r²SCAN molecular dynamics predicts that the recoil ejection of Al from the surface of aluminum (110) (clean starting surface, added oxygen coverage 2.2 nm⁻²) (kick along the outward normal to the Al atom, which has 6 Al-Al and 2 Al-O bonds to the surface and lies 1.29 Å below the highest atom, 0.90 nm² cell at 0 K, one trajectory after a recoil of 8.335 eV) has a local magnetic moment in the atomic spheres of the Al at 71.41 fs of 0.00 Bohr magnetons, a local magnetic moment in the atomic spheres of the Al at 83.03 fs of 0.00 Bohr magnetons, a local magnetic moment in the atomic spheres of the Al at 99.32 fs of 0.00 Bohr magnetons, a local magnetic moment in the atomic spheres of the Al at 119.92 fs of 0.09 Bohr magnetons and a local magnetic moment in the atomic spheres of the Al at 149.8 fs of 0.10 Bohr magnetons.